Crystal  Symmetry  System  Theory  Remark  Interaction energy of the pair (negative for attraction) [eV]
Sr3Hf3HO8  P1, triclinic  near configuration  r2SCAN  doubtful: the cells may differ in a second way, such as a distortion that only some of them made, so their differences needn't come from the stated change  -1.103
Ni7AgB4  Immm, orthorhombic  near configuration  HSE12s  doubtful: it includes the strain energy of another functional's geometry  -0.087
In6Se7S  R3m, rhombohedral  large pair separation  PET-OMAD-S (machine-learned potential)  doubtful: it includes the strain energy of another functional's geometry  0.054
La6Rh10Pt2Ga3As9  P2, monoclinic  large pair separation  r2SCAN  doubtful: the cells may differ in a second way, such as a distortion that only some of them made, so their differences needn't come from the stated change  -0.478
Sr2Ca2La4In7Sn  Cm, monoclinic  near configuration  GAM  doubtful: it includes the strain energy of another functional's geometry  0.035
Mg3Al2Cd16Te21  Cm  close pair  PBEsol  doubtful: the cell, or its vacuum, may be too small for this result  0.019
NbSi7N8O4  P1, triclinic  large pair separation  BEEF-vdW  doubtful: it includes the strain energy of another functional's geometry  -0.431
Ge14Sb2Se19  P1, triclinic  near configuration  PET-OMat-S (machine-learned potential)  doubtful: it includes the strain energy of another functional's geometry  -0.529
Sr3V2AsO7  Cm, monoclinic  dopant pair: middle  r2SCAN  doubtful: the reference from which the result counts may be unsound  -0.721
Mo4MgAl19  P1, triclinic  dopant pair: middle  r²SCAN+SOC  doubtful: it includes the strain energy of another functional's geometry  0.207
Pd13Pt2Au18  P1, triclinic  dopant pair: middle  GAM  doubtful: it includes the strain energy of another functional's geometry  0.144
Ru4Al7Sb  P-1  far pair  r2SCAN  doubtful: the cells may differ in a second way, such as a distortion that only some of them made, so their differences needn't come from the stated change  -0.712